DFT results

trigonal LiHf2N3 [P-3m1, #164] by PET-OMAD-S+D3(BJ) (machine-learned potential) (remark: without LO-TO splitting) -> highest Γ-point phonon frequency 680 cm⁻¹
monoclinic BaAl2ZrO6 [P2_1/c, #14], biaxial ε_∥ = +1.2%, (001) plane by PBEsol -> effective mass of electrons 0.46 m0
rhombohedral Ca4N2HCl [R-3m, #166] by PET-OMAD-S (machine-learned potential) (remark: without LO-TO splitting) -> highest Γ-point phonon frequency 813 cm⁻¹
triclinic C4H9NO2Se [P-1, #2], under an applied pressure of 6 GPa by TASK -> theoretical direct band gap 4.417 eV
K2NiF4-type Ca2SiO4 [I4/mmm, #139], under an applied pressure of 8 GPa by DSH -> theoretical direct band gap 8.622 eV
trigonal Hf3Nb2Se9Te [P3m1, #156] by HSE06 -> D(E) averaged from about 0.4 eV below to about 0.4 eV above E_F 0.275 states/eV per atom
tetragonal NbCoSe2 [P-4m2, #115] by rVV10 -> cell volume per atom 21.6 A^3/atom
CsDyS2 [R-3m] by HSE06 -> cell volume per atom 29.1 A^3/atom
trigonal W2ZrS5Te [P3m1, #156] by r2SCAN+D3(BJ) -> second-order elastic constant C33 48.71 GPa, second-order elastic constant C44 12.15 GPa, ν_VRH 0.257
orthorhombic RuCoNiSi6 [Imm2, #44], under an applied pressure of 3 GPa by r2SCAN -> maximum first-shell Si–neighbour separation r_max 2.894 Å, volume change -1.488 %
tetragonal K2SiBr6 [I4/m, #87] by r2SCAN -> optical reflectance for 589 nm light 10.71 %, refractive index n (λ = 589 nm) 1.973, extinction coefficient at 589 nm 0.001, refractive index n (λ = 193 nm) 2.767, extinction coefficient at 193 nm 0.429
hexagonal WSi2, uniaxial [1-100] strain of +1.6% by r2SCAN -> strain energy 4.060 meV/atom, uniaxial tensile stress (negative in compression) 6.012 GPa
CuMoFe2Pt4 [P4/mmm], +1.5% biaxial strain in the (001) plane by r2SCAN -> D(E) averaged from about 0.2 eV below to about 0.2 eV above E_F 0.573 states/eV per atom, spin polarization around the Fermi energy -24.42 %, maximum atom-resolved spin moment 3.296 Bohr magnetons, strain energy 6.113 meV/atom, mean in-plane normal stress in the tension-positive convention 4.488 GPa
Hf9Ni11 [I4/m], at 2 GPa by PBEsol -> D(E) averaged from about 0.4 eV below to about 0.4 eV above E_F 0.681 states/eV per atom
tetragonal Nb5CoZn4 [P4/mmm, #123], cell parameters taken from Hf5CoZn4 by PET-OMat-S (machine-learned potential) -> second-order elastic constant C11 66.71 GPa, second-order elastic constant C12 106.3 GPa, second-order elastic constant C13 123.3 GPa, second-order elastic constant C33 48.18 GPa, second-order elastic constant C44 42.16 GPa
tetragonal Mg2SnSiN4 [I-42m, #121], uniaxial [001] strain of +1% by PBEsol -> median optical transition energy 6.749 eV, strain energy 0.595 meV/atom, uniaxial tensile stress (negative in compression) 1.669 GPa